First-principles data

V_O in a TiN(001)-electrode stack of amorphous Al2O3, 3.8 Å from the electrode's outer plane at interface 1, in the amorphous Al2O3, at a site bonded to 3 Al, 8.6×10¹³ per cm² by LAK (remark: one site in one model; includes a wider rearrangement of the stack; not checked against measurements) => E_scav of this O onto an interior N site of the electrode, that N pushed towards or into the interface (negative = favourable) 5.73 eV